DFT results

When CaAg2F8 [C2/c] is calculated with DFT-r2SCAN, the ΔHf is -2.0 eV per atom. We ran DFT-r2SCAN on Sc6CuSe3S2 [C2/m, #12] and found that its CIE L* is 66, its CIE 1976 a* coordinate is 7, its b* value is 9 and its C*ab is 12. When AlInTl2F6 [R-3, #148] is calculated with DFT-r2SCAN, the splitting of the top two valence bands is 1.87 eV. When Ba2MgAu4Zn3 [P-4m2] is calculated with DFT-r2SCAN, the shear modulus μ is 12.3 GPa, the tensile modulus is 34.6 GPa, the transverse contraction ratio is 0.40, the density ρ is 9.15 g cm⁻³, the hydrostatic bulk modulus is 59.7 GPa and the AU is 2.0.